DFT results

## hexagonal Eu2AtBr3 (P6_3mc)
r2SCAN+rVV10 results
average Bader charge of Eu: 1.51 e
average Bader charge of At: -0.69 e
average Bader charge of Br: -0.77 e

## Fe2Ni2Pd3 (C2/m)
DFT (r2SCAN) results
average Bader charge of Fe: 0.68 e
average Bader charge of Ni: 0.02 e
average Bader charge of Pd: -0.47 e

## trigonal W2TaSe2S4 (P3m1)
r2SCAN+rVV10 results
average Bader charge of Ta: 1.54 e
average Bader charge of W: 1.49 e
average Bader charge of Se: -0.77 e
average Bader charge of S: -0.74 e

## tetragonal InCu2Gd2 (P4/mbm)
DFT (r2SCAN) results
average Bader charge of Gd: 1.41 e
average Bader charge of Cu: -1.03 e
average Bader charge of In: -0.77 e

## monoclinic EuK2P2S7 (C2)
r2SCAN+rVV10 results
average Bader charge of K: 0.85 e
average Bader charge of Eu: 1.77 e
average Bader charge of P: 1.56 e
average Bader charge of S: -0.94 e

## orthorhombic Zn3NiHf2 (Pmm2)
DFT (r2SCAN) results
average Bader charge of Hf: 1.48 e
average Bader charge of Ni: -1.06 e
average Bader charge of Zn: -0.63 e

## trigonal V10Ge7 (P-31m)
DFT (r2SCAN) results
average Bader charge of V: 0.85 e
average Bader charge of Ge: -1.22 e

## monoclinic YTm2Na3O6 (C2/m)
DFT (r2SCAN) results
average Bader charge of Na: 0.86 e
average Bader charge of Tm: 2.11 e
average Bader charge of Y: 2.15 e
average Bader charge of O: -1.49 e

## hexagonal SnTiHfC (P6_3mc)
DFT (r2SCAN) results
average Bader charge of Hf: 1.60 e
average Bader charge of Ti: 1.51 e
average Bader charge of Sn: -0.92 e
average Bader charge of C: -2.19 e

## Bi2ZrO5 (Pnma)
DFT (r2SCAN) results
average Bader charge of Bi: 1.92 e
average Bader charge of Zr: 2.67 e
average Bader charge of O: -1.30 e

## monoclinic PtPdSc2Sb2 (Pm)
DFT (r2SCAN) results
average Bader charge of Sc: 1.64 e
average Bader charge of Pd: -1.15 e
average Bader charge of Pt: -1.58 e
average Bader charge of Sb: -0.27 e

## Cs2KNp2S7 (I4/mmm)
r2SCAN+rVV10 results
average Bader charge of Cs: 0.82 e
average Bader charge of K: 0.87 e
average Bader charge of Np: 2.00 e
average Bader charge of S: -0.93 e

## monoclinic MnMgBi2S4Cl2 (C2/m)
DFT (r2SCAN) results
average Bader charge of Bi: 1.39 e
average Bader charge of Mg: 1.73 e
average Bader charge of Mn: 1.29 e
average Bader charge of S: -1.02 e
average Bader charge of Cl: -0.85 e

## hexagonal Au3Cu3Mn (P6_3/m)
DFT (r2SCAN) results
average Bader charge of Mn: 0.89 e
average Bader charge of Cu: 0.11 e
average Bader charge of Au: -0.41 e

## orthorhombic Pd4Ca3Sb4 (Immm)
DFT (r2SCAN) results
average Bader charge of Ca: 1.40 e
average Bader charge of Pd: -0.58 e
average Bader charge of Sb: -0.47 e

## triclinic W2GdLiO8 (P-1)
DFT (r2SCAN) results
average Bader charge of Li: 0.91 e
average Bader charge of Gd: 2.30 e
average Bader charge of W: 3.08 e
average Bader charge of O: -1.17 e

## YOF (Pnma)
DFT (r2SCAN) results
average Bader charge of Y: 2.28 e
average Bader charge of O: -1.43 e
average Bader charge of F: -0.85 e

## orthorhombic ZnCoSb (Pnma)
DFT (r2SCAN) results
average Bader charge of Co: -0.22 e
average Bader charge of Zn: 0.32 e
average Bader charge of Sb: -0.10 e

## Ga3AsTe3 (Cm)
r2SCAN+rVV10 results
average Bader charge of Ga: 0.69 e
average Bader charge of As: -0.72 e
average Bader charge of Te: -0.45 e

## Au2PdIn (F-43m)
DFT (r2SCAN) results
average Bader charge of Au: -0.32 e
average Bader charge of Pd: -0.24 e
average Bader charge of In: 0.88 e

## triclinic RuSrO4Cl (P-1)
DFT (r2SCAN) results
average Bader charge of Sr: 1.69 e
average Bader charge of Ru: 2.30 e
average Bader charge of Cl: -0.76 e
average Bader charge of O: -0.81 e

## trigonal PuLi3Sb2 (P-3m1)
DFT (r2SCAN) results
average Bader charge of Li: 0.86 e
average Bader charge of Pu: 1.45 e
average Bader charge of Sb: -2.01 e

## Rb2YBiS4 (P2/m)
r2SCAN+rVV10 results
average Bader charge of Rb: 0.80 e
average Bader charge of Y: 2.04 e
average Bader charge of Bi: 1.39 e
average Bader charge of S: -1.26 e

## CsTlGe2F6 (C2/c)
DFT (r2SCAN) results
average Bader charge of Cs: 0.93 e
average Bader charge of Tl: 0.90 e
average Bader charge of Ge: 1.44 e
average Bader charge of F: -0.79 e